MgWTe3O12 (space group P2) was studied in r2SCAN meta-GGA, where its first-order pressure coefficient of the electronic gap equals -46.3 meV/GPa, its calculated volume deformation potential of the band gap aV equals 3.12 eV, its calculated logarithmic volume derivative of the minimum direct bandgap equals 2.72 eV and its bulk modulus (K) equals 67.5 GPa.